Calculated properties

crystal & symmetry & system & theory & remark & result \\
\hline
L12 TiPt3 & - & - & LDA & doubtful & DOS within ~0.2 eV of E_F 0.511 states/eV per atom; mean carrier speed at the Fermi energy 2.367 10⁵ m/s \\
SiI3 (disilicon hexaiodide) & No. 148 & - & r2SCAN+D3(BJ) & - & computed VBM–CBM gap 3.20 eV \\
LuPd3Au & No. 2 & - & PET-OMAD-S (machine-learned potential) & - & transverse sound velocity v_t of the polycrystalline aggregate 1.857 km/s; Debye temperature from elastic constants 243.4 K \\
C8H7Cl4N2O2 & No. 11 & at 3 GPa & r2SCAN+D3(BJ) & - & lowest optical phonon frequency at Γ (imaginary shown as negative) 46.82 cm⁻¹ \\
CoPt3Ni4 & C2/m & - & EAM (force field) & - & modulus of rigidity (Hill average) 59.09 GPa; isotropic Young's modulus in the Voigt–Reuss–Hill (VRH) scheme 161.4 GPa; Poisson's ratio (Voigt–Reuss–Hill average) 0.366; aggregate compressional wave velocity V_P 4.314 km/s; transverse sound velocity v_t of the polycrystalline aggregate 1.985 km/s; Debye temperature from elastic constants 289.5 K \\
TiMoWO9 & No. 99 & - & PBEsol & - & net magnetization 0.16 μ_B/atom \\
Mn2Co3In & No. 65 & - & PBEsol & - & DOS within ~0.2 eV of E_F 0.648 states/eV per atom; electron spin polarization in an energy window around E_F 56.41 %; largest on-site spin moment 2.766 μB \\
Cr3Ni & No. 65 & - & PBEsol & - & transverse sound velocity v_t of the polycrystalline aggregate 3.469 km/s; Debye temperature from elastic constants 522.3 K \\